When bromine incorporated on the sulfur sublattice (3-fold site) in Mo4AlS8 (space group I-4m2, #119) (1 out of 16) is calculated with r2SCAN, the D(E) averaged from about 0.4 eV below to about 0.4 eV above EF is 0.278 states/eV per atom, the spin polarization near the Fermi level is -15.10 %, the net spin magnetic moment per cell is 0.997 μ_B and the largest local magnetic moment (spin contribution) is 0.236 μ_B. When the (11-20) face of LiNbO3-type LiTaO3 (7.7 Å thick film) is calculated with HSE06@PBE, the ionisation energy is 8.19 eV. When ZrRuNiSi2 (space group I-4m2, #119) is calculated with PBE, the D(E) averaged from about 0.2 eV below to about 0.2 eV above EF is 0.490 states/eV per atom, the arithmetic mean of the Voigt and Reuss shear moduli is 93.81 GPa, the Hill Young's modulus EH is 240.4 GPa, the second-order elastic constant C11 is 282.9 GPa, the second-order elastic constant C12 is 133.6 GPa and the second-order elastic constant C13 is 124.2 GPa. When KBr (space group R-3m) (under -2.4% of biaxial strain in the (111) plane) is calculated with PBE, the lattice constant a is 4.611 angstrom and the c is 11.87 angstrom. When the (11-20) face of 15R-ZnS (space group R3m, #160) (5.8 Å thick film) is calculated with PBE+D3(BJ), the ionisation energy is 6.02 eV. Experiment gives ZnS (phase not stated) an ionisation energy of 7.5 eV. We ran AM05 on the (311) surface of α-Sn (space group Fd-3m) (12.0 Å film, hydrogen-capped) and found that its electron affinity (EA) is 4.16 eV. When a neutral sulfur vacancy defect (site 1 of 4) in TaWS4 (space group P-3m1, #164) (calculated in a cell of 36 atoms) is calculated with PBE+D3(BJ), the average outward displacement of the defect's nearest neighbors is 0.167 angstrom and the maximum atomic displacement in the host lattice is 0.373 angstrom. When the (1 1 0) face of D03 Mn3Ga (4.0 Å thick film) is calculated with PBEsol (remark: not the ground state; doubtful), the E_surf is 1.92 J m-2. We ran r²SCAN+rVV10 on the (0 0 1) face of CdO (space group P42/mnm, #136) (7.2 Å thick film) and found that its electron affinity (EA) is 5.11 eV. When a two-dimensional crystal of TlGaSeTe (space group P63mc, #186) (layer number N = 1) is calculated with PBE+D3(BJ), the calculated band gap is 0.00 eV. When the (11-20) face of LiSbO3 (space group R-3, #148) (10.4 Å thick film) is calculated with r²SCAN+D3(BJ), the E_surf is 1.68 J m-2. When chromium incorporated on the molybdenum sublattice in ordered W0.5Mo0.5S1.5Se0.5 (space group P3m1, #156) (1 out of 4) is calculated with PBE+D3(BJ) (remark: doubtful), the lattice constant a is 3.168 angstrom, the c is 12.24 angstrom, the average distance from the impurity site to the 6 nearest atoms is 2.380 angstrom and the ΔV_atom/V_atom is -1.002 %. When a (10-10)-oriented slab of AlAs (t ≈ 14 Å, outermost As atoms replaced with N) is calculated with PBE+D3(BJ), the calculated Eg (direct) is 1.046 eV. We ran PBEsol on a two-dimensional crystal of Sn2GeSe6 and found that its electron affinity (EA) is 5.45 eV. When the (10-10) face of WN (space group P63mc, #186) (7.6 Å thick film) is calculated with PBE, the vacuum work function is 4.35 eV. Measurements on WN (phase not stated) find a work function of 5 eV. We ran LDA on the (1 0 0) face of tetragonal YOF (3.8 Å thick film) (remark: doubtful: it includes the strain energy of another functional's geometry) and found that its E_surf is 1.05 J m-2.